We ran r2SCAN meta-GGA on RuIn3 (P42/mnm) (+3.6% shear strain between [001] and [110]) and found that its E_strain is 5.988 meV atom⁻¹ and its shear stress is 2.367 GPa.
When NaLaVO4 (P4/nmm) (-1.5% uniaxial strain along [001]) is calculated with SevenNet-0 (machine-learned potential) (remark: not the ground state), the E_strain is 0.614 meV atom⁻¹ and the stress along the uniaxial loading direction (positive for tension) is -0.950 GPa.
We ran r2SCAN meta-GGA on Na2LiRhCl6 (R3) (+1.6% uniaxial strain along [0001], other dimensions held) and found that its E_strain is 0.413 meV atom⁻¹ and its stress along the uniaxial loading direction (positive for tension) is 0.349 GPa.
When CsRb2InBr3Cl (Pm) (+1.6% biaxial strain in the (001) plane) is calculated with r2SCAN meta-GGA, the E_strain is 0.903 meV atom⁻¹ and the mean biaxial stress (tension positive) is 0.219 GPa.